r2SCAN meta-GGA predicts that CuCrTiS$_4$ in Imma, no. 74 has a mean net atomic charge of Cu from Bader analysis of 0.62 e, a mean net atomic charge of Cr from Bader analysis of 1.40 e, a mean net atomic charge of Ti from Bader analysis of 1.86 e and a mean net atomic charge of S from Bader analysis of -0.97 e.